Simulation summary

MS1 gives BaAu3Si in I4mm a density of electronic states g(E) within roughly 0.4 eV on either side of the Fermi level of 0.405 states/eV per atom. r2SCAN meta-GGA predicts that the (11-20) surface of CuAlF6 in R-3 (4.8 Å film) has an E_vac − E_CBM of 9.30 eV. PET-OMat-S (machine-learned potential) gives Sn₂SiGe₃ in I4̄m2 a lowest zone-centre optic mode frequency (negative when imaginary) of 52.79 cm⁻¹. SOGGA predicts that PbClBr(110) surface in Pnma (3.9 Å film) has a computed bandgap of 3.18 eV. r2SCAN+rVV10 predicts that F at the O position (F_O) in anti-CdI2-type dititanium oxide (1 in 9) has a substitution energy of 2.15 eV. MACE-MPA-0 (machine-learned potential) predicts that the (100) surface of CsCo2P2 in I4/mmm (5.5 Å film) has an E_surf of 0.94 J/m². DFT (PBEsol) gives the (100) surface of Cu2In2Sb in C2/m (12.8 Å film) an E_surf of 0.57 J/m². r2SCAN meta-GGA predicts that Ir substituting for Al in Sr2AlNbO6 in Fm-3m (1 in 4) has a computed maximum gap around the Fermi energy of 2.256 eV and a computed E_gap (HOMO-LUMO) of 2.256 eV. SOGGA11 gives Al₁₅AgNi₂Co₃ in Cm a net spin moment of 0.06 μB/atom. r2SCAN meta-GGA predicts that AlAu₆Ag₂ in Immm has a formation energy from the elements of -0.12 eV per atom. HSE06 hybrid DFT predicts that Sn at the Se position (Sn_Se) in 1T-titanium diselenide in P3̄m1 (1 in 18) (remark: doubtful: it includes the strain energy of another functional's geometry) has a substitution energy of 2.67 eV. r2SCAN meta-GGA predicts that Sc4AsSb2Bi in P2/m has a density of electronic states g(E) within roughly 0.4 eV on either side of the Fermi level of 0.165 states/eV per atom.